DFT results

## Sm-type lithium (0001), 5.0 Å film
r²SCAN results
mean nearest-neighbour distance: 2.926 Å
film thickness measured between the outermost atomic centers: 2.326 Å
shortest interatomic distance d<sub>min</sub>: 2.926 Å

## La-Ir-Ga compound LaIrGa<sub>3</sub> in I4mm
PET-OMat-S (machine-learned potential) results
remark: without LO-TO splitting
highest-frequency Γ mode without LO–TO splitting: 228 cm^-1

## Mn-Ni-Ga compound MnNi<sub>2</sub>Ga<sub>3</sub> in P4/mmm, (110)-oriented surface, 7.7 Å film
N12 results
WF: 4.3 eV

## ordered Sn<sub>0.4</sub>Si<sub>0.1</sub>Ge<sub>0.5</sub> in Cm, Bi<sub>Sn</sub> defect (site 2 of 4), 1 in 12
optB88-vdW results
density of states within about 0.4 eV of the Fermi energy: 0.156 states/eV per atom

## Mg-Pt compound Mg<sub>5</sub>Pt<sub>2</sub> in P-1
r²SCAN results
lattice parameter a: 4.995 Å
b-axis lattice constant: 7.462 Å
lattice parameter c: 7.614 Å

## Pt-Ni-Al compound Pt<sub>6</sub>Ni<sub>2</sub>Al, (001) slab, about 8 Å thick (on the ordered crystal's own axes), with Ir for the outermost Pt
rMS-RPBEl results
density of states within about 0.2 eV of the Fermi energy: 1.276 states/eV per atom
spin polarisation in the vicinity of the Fermi level: -25.79 %
largest local spin magnetic moment μ<sub>spin</sub>: 0.600 μ_B

## Ta3NbAu8 in Immm
GGA-PBEsol results
K<sub>0</sub>: 215 GPa

## VCoNi in Imm2
r²SCAN results
remark: doubtful: the cell and its end members may not have kept one structure
formation energy referenced to the Immm phases of VNi<sub>2</sub> and VCo<sub>2</sub>: 67.06 meV/atom

## RbO<sub>4</sub>I (001) in I4<sub>1</sub>/a, 9.7 Å film
HSEsol results
ionisation energy: 9.0 eV

## (11-20) K1 Li2 Lu1 Sb2 surface in #164, 9.2 Å thick film
HSEsol results
electron affinity: 2.4 eV

## Sc-Pt-Sn compound Sc<sub>2</sub>Pt<sub>3</sub>Sn in P-3m1
SevenNet-l3i5 (machine-learned potential) results
K<sub>0</sub>: 138 GPa

## CoPtGe<sub>4</sub> (cobalt platinum germanide) in R-3m, (11-20)-oriented surface, 4.1 Å film
GGA-PBEsol results
E<sub>surf</sub>: 1.1 J m-2

## Zr<sub>3</sub>PbO<sub>8</sub> (zirconium lead oxide) in I-42m, Va<sub>O</sub> (q = 0) defect (3-fold site), 24-atom cell, from the pure elements
r²SCAN results
energy of formation: 2.3 eV

## In<sub>2</sub>Al<sub>2</sub>BAs<sub>5</sub> (11-20) in R3m, 8.0 Å film
HSE results
ionisation energy: 5.4 eV

## PdCuBr<sub>6</sub> (palladium copper bromide) in C2/m, 2D form, 1 layer
HSE12 results
total magnetic moment per atom: 0.1 μ_B/atom

## Nb<sub>5</sub>S<sub>2</sub> (niobium sulfide) in I4/mmm
GFN1-xTB (tight binding) results
density of states within about 0.4 eV of the Fermi energy: 1.659 states/eV per atom